Q: What does r2SCAN give for Ba₄Cu₃TeO₁₂ (space group C2/m)?
A: The density is 6.55 g/cm³, the energy above competing phases is 61 meV/atom and the cohesive energy is 4.59 eV/atom.

Task: estimate the r²SCAN+rVV10 result for AgAu₄I₅ (space group P4̄2₁m).
Answer: density 7.98 g/cm³, energy above competing phases 14 meV/atom and cohesive energy 2.64 eV/atom

Task: estimate the r²SCAN+rVV10 result for Tl2PdSe2 (space group Cmc21).
Answer: density 8.44 g/cm³, energy above competing phases 38 meV/atom and cohesive energy 3.31 eV/atom

Task: estimate the r2SCAN result for Li2SiSe3 (space group Cmc21).
Answer: density 3.35 g/cm³, energy above competing phases 9 meV/atom and cohesive energy 3.57 eV/atom

Task: estimate the r2SCAN result for Cs₃OCl (space group Cmcm).
Answer: density 4.27 g/cm³, energy above competing phases 31 meV/atom and cohesive energy 2.80 eV/atom

Q: What does r²SCAN+U give for NiGaO(AsO₄) (space group C2/c)?
A: The density is 5.16 g/cm³.

Task: estimate the PBE result for W₆RhSn (space group Pm3̄).
Answer: density 16.85 g/cm³, cohesive energy 7.21 eV/atom and states at Fermi level 0.47 per eV per atom

Task: estimate the r2SCAN result for WCrReP (space group I4̄2m).
Answer: density 13.86 g/cm³, energy above competing phases 111 meV/atom, cohesive energy 5.78 eV/atom and states at Fermi level 0.59 per eV per atom

Task: estimate the r2SCAN result for Sc₃Hg₄C (space group Immm).
Answer: density 9.68 g/cm³, energy above competing phases 29 meV/atom, cohesive energy 3.08 eV/atom and states at Fermi level 0.66 per eV per atom

Q: What does r²SCAN+rVV10 give for RbPt2S3 (space group R-3m)?
A: The density is 6.66 g/cm³, the energy above competing phases is -49 meV/atom and the cohesive energy is 4.51 eV/atom.

Task: estimate the r²SCAN+rVV10 result for Ag₂CdSnSe₄ (space group Pmn2₁).
Answer: density 5.76 g/cm³, energy above competing phases 10 meV/atom and cohesive energy 3.13 eV/atom
Measurements on Ag2CdSnSe4 (orthorhombic, Cmc21) find a density of 5.821 g/cm³ (calculated from X-ray lattice parameters).

Q: What does PBE give for Li4CoO4 (space group Cmcm)?
A: The density is 2.79 g/cm³, the energy above competing phases is 71 meV/atom and the cohesive energy is 4.24 eV/atom.

Q: What does r2SCAN give for Mg₄Pd₃Bi (space group P4/mmm)?
A: The density is 7.24 g/cm³, the cohesive energy is 3.22 eV/atom and the states at Fermi level is 0.27 per eV per atom.

Task: estimate the r²SCAN+rVV10 result for Sr₂HgPb (space group Fm3̄m).
Answer: density 7.45 g/cm³, energy above competing phases -65 meV/atom and cohesive energy 2.66 eV/atom

Task: estimate the r²SCAN+rVV10 result for MgMn₂Cl₆ (space group C2/m).
Answer: density 2.86 g/cm³, energy above competing phases 0 meV/atom and cohesive energy 3.70 eV/atom

Task: estimate the PBE result for LiMg2CoH4 (space group I-42m).
Answer: density 2.66 g/cm³, energy above competing phases 73 meV/atom, cohesive energy 2.53 eV/atom and states at Fermi level 0.05 per eV per atom

Task: estimate the r2SCAN result for LiCo₂Mn₃O₈ (space group Cm).
Answer: density 5.09 g/cm³, energy above competing phases 42 meV/atom and cohesive energy 4.95 eV/atom

Task: estimate the PBE result for Fe₄O₃(PO₄)₂ (space group P1̄).
Answer: density 3.23 g/cm³ and cohesive energy 5.26 eV/atom

Q: What does r2SCAN give for vanadium(II) chloride (space group Pbcn)?
A: The density is 3.27 g/cm³ and the cohesive energy is 4.09 eV/atom.
Measurements on VCl2 (P-3m1) find a cohesive energy of 3.98 eV per atom (heats of formation). Measurements on VCl2 (hexagonal, P-3m1) find a density of 3.09 g/cm³.

Q: What does r²SCAN+U give for Mg₂FeO₄ (space group C2/m)?
A: The density is 3.81 g/cm³ and the energy above competing phases is 59 meV/atom.

Task: estimate the r²SCAN+D4 result for CuAuCl₄ (space group Pccm).
Answer: density 4.50 g/cm³

Task: estimate the r²SCAN+rVV10 result for MgMn3Te4 (space group P-4m2).
Answer: density 4.61 g/cm³, energy above competing phases 16 meV/atom and cohesive energy 3.44 eV/atom

Q: What does LDA give for Sc₂RuBe₂ (space group P4/mbm)?
A: The density is 4.96 g/cm³ and the states at Fermi level is 0.91 per eV per atom.

Task: estimate the r²SCAN+U result for Fe5(OH)4F6 (space group P-1).
Answer: density 3.95 g/cm³